Computed values

| Compound | Symmetry | Case | Method | Remark | Magnetic moment [μB/atom] |
|---|---|---|---|---|---|
| CdMnTe2 | Pmn2_1, no. 31 | - | GGA-PBE | not the ground state | 1.25 |
| Co8NiRu | P3m1, no. 156 | - | WC | - | 1.26 |
| CoNiO2 | R-3m, no. 166 | uniaxially strained by +1.5% along [0001], zero transverse strain | GGA-PBEsol | - | 0.25 |
| Ag2B2CTm | I4/mmm, no. 139 | - | LAK | - | 0.25 |
| C2FeMnO6 | R-3, no. 148 | (0001) plane strained biaxially by +3% | LDA+U | - | 0.10 |
| LuO8SbV2 | I-4m2, no. 119 | - | r²SCAN | - | 0.00 |
| Co2NiIn | I4/mmm | - | TPSS | - | 0.79 |
| Fe7Ni | C2/m | - | LDA | - | 1.81 |
| BiFeP | P2_1/c, no. 14 | - | GGA-PBE | - | 0.00 |
| Co3Mn3Pt2 | P4mm, no. 99 | uniaxially strained by +2.4% along [110], zero transverse strain | r²SCAN | not the ground state | 2.28 |
| Ca3Mn2O7 | Cmcm | - | B3LYP | - | 0.50 |
| HfNi5 | F-43m | +3% uniaxial strain along [110] | GGA-PBE | doubtful | 0.08 |
| AlBi2FeO6 | R-3, no. 148 | (0001) plane strained biaxially by -2% | GGA-PBE | - | 0.50 |
| Fe5Pt2Ru | Cmmm, no. 65 | - | GGA-PBEsol | - | 1.61 |
| La2ScTiO6 | P4/mmm | at 6 GPa | GGA-PBE | - | 0.02 |
| CuNiO4 | - | nanosheet, in-plane strain: +3%, biaxial | LDA | - | 0.00 |